Computed values

At the r2SCAN+rVV10 level, monoclinic (P21/c) HfO2 with Ti on 12.5% of the cation sites (clamped to the polar phase's (111) plane at -2% biaxial strain, in its own lowest orientation, one quasi-random Hf28Ti4O64 cell) (remark: the monoclinic phase is strongly distorted) shows a density of 9.603 g/cm³ and an effective polar-mode frequency of 275 cm^-1. At the rev-vdW-DF2 level, solid W(C2HF2N)(CO)5 (C2HF2N has SMILES [C-]#[N+]C(F)F) (molecular crystal, space group P-1, 2 formula units per primitive cell, hypothetical packing copied from the Cr analogue) shows a density of 2.691 g/cm³ and a lowest zone-center optical phonon frequency of 29 cm^-1. According to rev-vdW-DF2, solid Zn2(C5Me5)2 (molecular crystal, space group P-1, 2 formula units per primitive cell) has a density of 1.439 g/cm³. According to r2SCAN+rVV10, the polar o-phase of HfO2 (Pca2₁) ((011) film at +1% biaxial strain) has a density of 10.436 g/cm³ and an effective polar-mode frequency of 301 cm^-1.